{"compound": "Ba2 S2 Se3 Si1", "space_group": "Cm, monoclinic", "method": "AM05", "remark": "doubtful: it includes the strain energy of another functional's geometry", "energy of mixing ΔE_mix (reference states: Ba2SiSe5 and Ba2SiS5, both in space group Cm) [meV/atom]": 13.88}